Within PBEsol ΔSCF on HSE06 geometries, a Zr atom (bonded to 6 O at 2.04 to 2.25 Å; 2.3 Å from the defect's centre; 1.0 Å into the orthorhombic Hf0.5Zr0.5O2 from the interface) at an O vacancy (charge -1; spin moment 1 μB; 0.3 Å into the orthorhombic Hf0.5Zr0.5O2 from the interface) in a stack of orthorhombic Hf0.5Zr0.5O2(100) on amorphous SiO2 (remark: atoms' shifts narrowly missed their lab check; one small model of the interface; the alloy is an ordered stand-in) is found to have an initial-state part of the defect-induced Zr 3d BE shift (same atom, with vs. without the defect) of -0.71 eV.
Within r²SCAN ΔSCF, a H interstitial defect neighboring Hf-site Zr in monoclinic hafnium oxide (charge +1, atom: Zr with 7 O at 2.04 to 2.30 Å, part of the defect) (remark: such values missed their lab check, which had only other elements) is found to have an initial-state component of the Zr 3d XPS chemical shift, referenced to zirconium substituting for hafnium in the 0 charge state of 0.34 eV.
O-site Cl in baddeleyite (zirconia) (charge -1, on the O site with 3 Zr at 2.05 to 2.16 Å, atom: Zr with 6 O at 2.14 to 2.25 Å and 1 Cl at 2.44 Å, 2.4 Å from the defect) was studied in r²SCAN ΔSCF (remark: such values missed their lab check, which had only other elements), where its initial-state contribution to the Zr 3d core-level shift relative to the perfect crystal equals -0.96 eV.